Simulation summary

We ran DFT (r2SCAN) on Zr3Pt2 [P4/mbm] and found that its bare conduction-electron plasma energy Ep is 2.90 eV, its lowest bare plasma energy over all polarisations is 2.27 eV, its lowest plasmon energy is 14.20 eV, its plasmonic quality factor −ε1/ε2 at 633 nm is 0.30, its solar absorptivity of the opaque material is 39 % and its visible light transmittance of a 10 nm film is 24 %.